Computed values

We ran r²SCAN0 on SrMg2Sb2O8 (R-3) (+2.25% biaxial strain in the (0001) plane) and found that its calculated lowest direct bandgap is 4.786 eV.

When ordered Ga₀.₈₇₅Al₀.₁₂₅As₀.₂₅Sb₀.₇₅ (Pm) is calculated with r2SCAN (remark: doubtful: the gap is so narrow that the bands may be crossed or inverted), the calculated lowest direct bandgap is 0.065 eV.